formula	case	theory	remark	mean length of the stretching bonds [Å]
α-cristobalite SiO2(101) surface with 4.9 single silanol groups per nm²	band of the symmetric C-H stretch of CH2 bonded to C and Zn (one mode per cell) at the reacting site after the step Hf-O-H* + ZnEt2 → Hf-O-ZnEt* + C2H6 (earlier: HfCl4 binds at O-H and loses Cl as HCl, then H2O replaces the grafted group's Cl with OH, releasing HCl (three times)), 1.6 nm² cell	PBEsol	another conformer than in r2SCAN+rVV10; the product may have lower forms	1.105